Calculated properties

Task: estimate the DFT (PBEsol) result for the band of the Al-O stretch of OH bonded to two Al (mixed with the symmetric Mo-F stretch of F bonded to Mo; 3 modes per cell) at the reacting site after the step O-H* + MoF6 → O-MoF5* + HF on hydroxylated α-Al2O3(0001), with 15.3 bridging OH per nm² (1.4 nm² cell) (remark: not checked against measurements; the product may have lower forms; less sure, as it couples to atoms that were held).
Answer: IR intensity per cell from the dynamic dipole normal to the surface 33 km/mol

Task: estimate the HSE06 ΔSCF on r²SCAN+rVV10 geometries result for a surface Ga atom (bonded to 3 O, and to N of the adsorbate; 0.2 Å below the adsorbate-free surface's top heavy atom; one of 3 alike) beside intact adsorbed Hf(NMe2)4 on bare β-Ga2O3(010) (coverage 0.73 per nm²) (remark: its lab check passed, but had no case like this; the surface is metastable, as it has a lower form; partly dissociated, with a bond stretched by over 18%; its calibration, in a metal, may not carry over; a bond of the surface opens).
Answer: Ga 2p3/2 core-level binding energy (CLBE, from the surface's pre-adsorption vacuum level, aligned to one measured peak) 1123.05 eV

Q: What does optB88-vdW//rev-vdW-DF2 give for the reaction ScCp3* → ScCp2* + (Cp)* on Sc/Si-terminated ScSi(010) (axes c < a < b) (remark: this method puts whole depositions too far uphill; an adsorbate's ring lies on the surface, and has nearly left its metal)?
A: The reaction energy for separately adsorbed reactants and products is -1.05 eV.

Task: estimate the r²SCAN+rVV10 result for a T-phase (P4mm) PbZr0.5Ti0.5O3 (001) layer between two grounded Au (001) contacts (16 cation planes thick, ending in (Zr,Ti)O2 below and PbO above, ordered alloy, fcc Au strained to fit the film, abrupt single-domain model, polarized away from the top interface, planes counted from the interface that the polarization points away from) (remark: not checked against measurements).
Answer: out-of-plane polar offset Δz(cation–anion) at cation plane 13 0.37 Å, out-of-plane polar offset Δz(cation–anion) at cation plane 14 0.30 Å, out-of-plane polar offset Δz(cation–anion) at cation plane 15 0.32 Å and out-of-plane polar offset Δz(cation–anion) at cation plane 16 0.37 Å

Q: What does r2SCAN meta-GGA give for C_Si at the coincidence interface of tetragonal MoSi2(110) with wurtzite AlN(000-1) terminated by N (0.71 nm² of interface per solute atom, surface cell ratio 4:9, relative rotation 0.1°, residual AlN strain -2.8% / -3.1%) (remark: not checked against measurements; an idealized interface, with no sites tried inside the AlN; the conductor would break within itself first; the fracture surfaces are metastable)?
A: The ΔE_FS of a substitutional solute, bulk MoSi2 site to MoSi2 fracture surface (negative if bound) is -3.00 eV.

Task: estimate the r²SCAN-D4//ωB97X-D3(BJ) result for the gas-phase dissociation P(OH)(OiPr)2 → P(OiPr)2 + OH (remark: not checked against measurements).
Answer: bond cleavage energy at 0 K 4.26 eV

Task: estimate the PBE0-D3(BJ) on r²SCAN+rVV10 geometries result for the reaction Ti-O + HBr → Ti-Br + H-O of one molecule with one Ti-O bond in TiO2 with an amorphous structure (on average for 2 bonds taken as representative) (remark: the same calculation in r2SCAN+rVV10 missed its lab check on reaction energies; a learned potential made the glass; the search is unsure in glasses with a metal; many such bonds gave no path; at some sites the attacked bond doesn't fully break).
Answer: reaction energy ΔE referenced to the isolated molecule and the bare glass, negative if favorable 1.51 eV

Q: What does PBEsol (partly with r²SCAN force constants) + T-matrix and Boltzmann transport give for a gold-for-indium substitution (AuIn) in IGZO (R3m, No. 160) (modeled as ordered, q = +2 defects at 1E20/cm³, no phonon scattering by electrons or holes) (remark: the same calculation in r2SCAN missed its lab check on dopants that give free carriers; the defect's scattering is probably a little low; the change in the bonds probably reaches beyond the atoms calculated; the real, disordered material conducts heat much less well)?
A: The c-axis lattice thermal conductivity κ_L at 300 K is 14.4 W/mK.

Q: What does r²SCAN ΔSCF give for B on C's site next to S on C's site in C (Fd-3m) (charge +1, atom: S with 3 C at 1.70 Å and 1 B at 1.72 Å, part of the defect) (remark: such values missed their lab check, which had only other elements; one k-point can split like atoms by about 0.3 eV)?
A: The S 2p core-level shift with respect to S_C in the +2 charge state is -1.82 eV, the initial-state contribution to the S 2p core-level shift relative to substitutional S on the C site in charge state +2 is -1.95 eV and the final-state contribution to the S 2p core-level shift relative to S on the C site in charge state +2 is 0.13 eV.

Task: estimate the ωB97M-V/C-PCM//B3LYP-D4 result for HF-induced Si–C bond scission in Si(OH)3–CH3 (low-k OSG cluster model) in water (1 further explicit water, etchant at 1 mol/L, associative path) (remark: this method missed its lab check).
Answer: free energy of activation ΔG_act (25 °C, max. rise from reactants or any prior minimum) 198.8 kJ/mol and log10 of the Eyring rate constant per bond (s⁻¹) at 25 °C and 1 M etchant -22.0

Q: What does RPBE give for Ge migration along the Σ5 (210)[001] symmetric tilt grain boundary in fcc Ir (remark: the same calculation in r2SCAN missed its lab check)?
A: The activation energy Q for diffusion parallel to [001], incl. any defect formation is 2.16 eV, the activation energy Q for diffusion parallel to [1-20], incl. any defect formation is 2.85 eV, the minimum activation energy over directions, referenced to bulk diffusion is -1.14 eV and the lowest grain-boundary diffusion activation energy relative to bulk, including the segregation energy is -2.29 eV.

Task: estimate the r2SCAN meta-GGA result for an added Ir atom in a-Si:H (H content 10 at.%) (charge q = 0, average of all cells) (remark: a learned potential made the glass).
Answer: N↑ − N↓ in the initial state of migration 1 μ_B, nearest-neighbor distance of Ir in the initial state of migration 2.29 Å and strain energy of the glass in the initial state of migration 1.46 eV

Q: What does PBEsol + Landauer transport give for the Sn-decorated Σ9 (221)[1-10] symmetric tilt grain boundary in fcc Rh (taking the place of rhodium atoms, 4.62 solute atoms per square nanometre) (remark: the same calculation in r2SCAN missed its lab check on pure metals' clean boundaries; may not be converged)?
A: The solute-induced increase in specific grain boundary resistance is 0.216 fΩ m², the areal resistance is 0.623 fΩ m², the R̄ is 58.3 % and the area-normalised Landauer conductance, G/A is 0.9353 ×10¹⁵ S/m².

Task: estimate the binary-encounter-Bethe (BEB) theory on G0W0 levels//ωB97X-D3(BJ) result for gaseous SnS (name: tin monosulfide) (remark: not checked against measurements).
Answer: electron-impact TICS at 70 eV 8.85 Å², electron-impact TICS at 100 eV 7.94 Å², electron-impact TICS at 200 eV 5.61 Å², electron-impact TICS at 500 eV 3.02 Å² and electron-impact TICS at 1000 eV 1.76 Å²

Q: What does HSE06 on r²SCAN geometries give for an O atom (bonded to 1 In and 3 Ga; 3.72 Å from the defect) at interstitial H (charge -1; as a hydroxyl; nearest metals Ga at 2.5 Å, Ga at 2.5 Å, Ga at 2.7 Å, Ga at 2.9 Å and Zn at 2.9 Å) in amorphous oxide with a metal composition of In:Ga:Zn = 1:4:1 (remark: such values missed their lab check; a learned potential made the glass; metals trap two of the electrons, and in HSE06 such forms are almost never as stable as charge +1; includes a lasting rearrangement of the glass)?
A: The ¹⁷O quadrupole coupling constant (C_Q) is 2.03 MHz.

Q: What does a mean-field microkinetic model on optB88-vdW//rev-vdW-DF2 (worse than guessing on published processes) give for thermal ALD of nickel on Ni(111) from (η5-cyclopentadienyl)nitrosylnickel, then CH3CH2I, then H2 (doses: 10 Pa for 2 s then 100 Pa for 10 s then 100 Pa for 10 s, with 5 s purges) (remark: this model missed its lab check; the model has no sink for the precursor's carbon, so any that stays limits growth; no sign that the precursor is stable; the window has gaps)?
A: The upper temperature limit of the ALD window (scanned from 50 to 400 °C) is 400 °C.

Task: estimate the r²SCAN+rVV10 result for the band of the antisymmetric deformation of CH3 bonded to O (4 modes per cell) at the reacting site after the step O-Hf(OMe)3* + H2S → O-Hf(OMe)2(SH)* + MeOH (earlier: Hf(OMe)4 monomer binds at O-H and loses OMe as MeOH) on low-cristobalite SiO2(101) (single-silanol coverage: 4.9 nm⁻²) (1.6 nm² supercell) (remark: such values missed their lab check in r2SCAN+rVV10; the product may have lower forms).
Answer: intensity-weighted ⟨ν̃_harm⟩ 1487 cm⁻¹ and vibrational wavenumber in the harmonic approximation with hydrogen exchanged for deuterium 1072 cm⁻¹

Task: estimate the HSE06 hybrid DFT result for a vacancy on the P site near the interface of Al2O3 and In-terminated InP (001) (d = 8.0 Å from interface 1 on the InP side, upper InP (001) face with cation termination contacting Al2O3, 4×In coordination) (remark: one site in one model; a metastable level; this method missed its lab check).
Answer: thermodynamic transition level ε(0/-1) relative to the valence band maximum of amorphous Al2O3 2.78 eV and CTL (0/-1) depth below the a-Al2O3 CBM 2.66 eV

Task: estimate the harmonic transition-state theory on optB88-vdW//rev-vdW-DF2 result for the reaction Si2H6* → SiH3SiH2* + H* on Si-terminated IrSi(011) (axes b < a < c) precovered with 4.4 PF3 per nm² (1.57 nm² surface supercell) (remark: the same calculation in rev-vdW-DF2 missed its lab check on clean surfaces' barriers; the saddle has no imaginary mode on a rigid slab).
Answer: log10 k_f(200 °C) in s⁻¹ 8.1, log10 k_f(300 °C) in s⁻¹ 8.6 and log10 k_f(400 °C) in s⁻¹ 8.9

Task: estimate the r²SCAN on a learned potential's geometries result for an added argon atom in amorphous TiSi (averaged over the simulated samples) (remark: a learned potential made the glass; too high, as those sites weren't relaxed in DFT).
Answer: median ΔE_site of the other sites above the global-minimum site 2.64 eV

Q: What does transition-state theory with Eckart tunneling on CCSD(T)//ωB97X-D3(BJ) give for the gas-phase protolysis MoO2(OH)Cl + H2O → MoO2(OH)2 + HCl (remark: the same calculation in ωB97M-V missed its lab check on rates; its basis overbinds saddles with such heavy atoms, so the barrier is probably too low)?
A: The log10 of the bimolecular rate constant in cm³/(molecule·s) at 100 °C (high-pressure limit) is -20.4, the log10 of the bimolecular rate constant in cm³/(molecule·s) at 200 °C (high-pressure limit) is -19.0, the log10 of the bimolecular rate constant in cm³/(molecule·s) at 300 °C (high-pressure limit) is -18.1 and the log10 of the bimolecular rate constant in cm³/(molecule·s) at 400 °C (high-pressure limit) is -17.4.

Task: estimate the RPBE + transition-state theory with a kT/h prefactor result for a Si DB backed by three O atoms near the Si(001)/SiO2 interface (3.1 Å into the amorphous SiO2 from interface 1, total charge 0, reaction: Si-H + H2O → Si-OH + H2) (remark: one path at one site in one model; not checked against measurements).
Answer: log10(k_forward [s⁻¹]), ZPE included, at 125 °C -8.1, log10(k_forward [s⁻¹]), ZPE included, at 400 °C 0.7, log10(k_reverse [s⁻¹]) at 125 °C, incl. ZPE -16.4 and log10(k_reverse [s⁻¹]) at 400 °C, incl. ZPE -4.2

Q: What does RPBE//r²SCAN+rVV10 give for the removal of one surface atom as NiO(g) on initially bare NiSi(010), in the setting Pnma, whose b is the shortest axis, after adsorbing 21.3 O per nm² (1.13 nm² cell) (remark: not checked against measurements; a rebuilt layer, which a real surface needn't reach; an upper bound; the starting surface has a lower form)?
A: The energy required for removal at the least strongly held site found, any ligands being taken from the surface is 7.23 eV.

Q: What does r2SCAN meta-GGA give for an O atom (bonded to 3 Ga; 2.82 Å from the defect) at an O vacancy with one H 3.4 Å away (charge +1; as H on metal; the missing O was bonded to 2 Ga and 1 Zn; the metals nearest to the vacant site are Ga at 1.7 Å, Ga at 2.0 Å, Zn at 2.1 Å, Ga at 3.3 Å and Zn at 3.4 Å) in amorphous Ga-Zn mixed oxide with a molar Ga-to-Zn ratio of 2:1 (remark: not checked against measurements; a learned potential made the glass; without the cell's charged background, about 0.2 eV higher per unit of positive charge; with the core hole its sign may differ)?
A: The initial-state oxygen 1s core-electron binding energy minus its mean value in the film without defects is -0.11 eV and the O 1s binding energy shift without final-state effects, relative to the same atom in the absence of the defect is -0.48 eV.

Q: What does DD-PBE0 give for oxygen vacancy in amorphous In–Ga–Zn–O (In:Ga:Zn = 10:1:1) (site average) (remark: a learned potential made the glass; not checked against measurements; leaves out sites that trap nothing, so probably too deep for the whole film; some of its traps are shallow in r2SCAN, and may ionise in a larger cell)?
A: The charge-state transition level (2+/0) under the CBM is -0.31 eV.

Q: What does HISS give for an O vacancy holding one H in amorphous In-Hf-Zn oxide (In:Hf:Zn = 3:1:2) (mean over sites) (remark: a learned potential made the glass; not checked against measurements)?
A: The reaction energy per H for filling the vacancy from H2 gas (negative = favorable), charge state 0 when empty and +1 when filled, Fermi level at the CBM is -0.16 eV and the reaction energy per H for filling the vacancy from H2 gas (negative = favorable), charge state +2 when empty and +1 when filled, Fermi level at the CBM is -0.95 eV.

Task: estimate the r²SCAN ΔSCF on r²SCAN+rVV10 geometries result for a C atom (in C2H5Zn; bonded to 3 H and C) of the adsorbed product of the step O-H* + ZnEt2 → O-ZnEt* + C2H6 on hydroxylated (0001) slab of hexagonal La2O3 (OH coverage: 10.0 nm⁻²) (adsorption density 0.83 nm⁻²) (remark: not checked against measurements; one of several forms of this termination; the surface is metastable, as it has a lower form; the product may have lower forms).
Answer: initial-state part of the C 1s shift (relative to C bonded to 3 H and C in gaseous ZnEt2) -0.71 eV

Q: What does transition-state theory with Eckart tunneling on ωB97M-V//ωB97X-D3(BJ) give for the homogeneous gas reaction in which MoOCl3 and Zn(C2H5)2 swap ligands to yield MoO(C2H5)Cl2 and Zn(C2H5)Cl (remark: not checked against measurements; a lower saddle may exist; overstated, as the saddle lies below the reactants)?
A: The log10 of the bimolecular rate constant in cm³/(molecule·s) at 100 °C (high-pressure limit) is -14.1, the log10 of the bimolecular rate constant in cm³/(molecule·s) at 200 °C (high-pressure limit) is -14.6, the log10 of the bimolecular rate constant in cm³/(molecule·s) at 300 °C (high-pressure limit) is -14.9 and the log10 of the bimolecular rate constant in cm³/(molecule·s) at 400 °C (high-pressure limit) is -15.1.

Q: What does HSE06 on r²SCAN geometries give for an In atom (bonded to 5 O; 3.43 Å from the defect) at interstitial H (charge +1; as a hydroxyl; nearest metals Ga at 2.3 Å, Ga at 2.7 Å, In at 2.7 Å, Ga at 2.8 Å and Ga at 2.9 Å) in amorphous In-Ga mixed oxide with a molar In-to-Ga ratio of 1:2 (remark: such values missed their lab check, which had only other elements; a learned potential made the glass; includes a lasting rearrangement of the glass)?
A: The nuclear quadrupole interaction constant C_Q(¹¹⁵In) is 185 MHz.

Q: What does HSE06 on r²SCAN geometries give for ZnSe (F-43m) with P on 3.12% of the Se sites (6.9×10²⁰ cm⁻³) (periodic array of neutral dopants, at the undoped r2SCAN lattice, no spin-orbit coupling) (remark: this method missed its lab check)?
A: The calculated doping-induced band gap change between the host-like band edges is -0.076 eV.

Task: estimate the r²SCAN on r²SCAN+rVV10 geometries result for an N atom (bonded to 3 H, and to Ga of the surface; donating an H bond to N) of intact adsorbed NH3 on GaN(10-10) (clean surface) (adsorption density 1.01 nm⁻²).
Answer: Q_Bader of N (ground state) -1.28 e, Bader atomic charge q(N) in the core-hole final state, hole charge counted -1.32 e and Bader electrons gained by the adsorbate upon core-hole creation (overestimates the charge transfer) 0.28

Task: estimate the LAK on r²SCAN geometries result for an O atom (bonded to 3 Ga; 2.89 Å from the defect) at an O vacancy holding one H (charge +1; as H on metal; the missing O was bonded to 3 Ga; nearest metals Ga at 1.7 Å, Ga at 2.1 Å, Ga at 2.2 Å, Ga at 3.4 Å and Ga at 3.6 Å) in amorphous In-Ga oxide (In:Ga = 1:5) (remark: such values missed their lab check; a learned potential made the glass; the structure isn't a minimum in HSE06).
Answer: ¹⁷O quadrupole coupling constant (C_Q) 5.75 MHz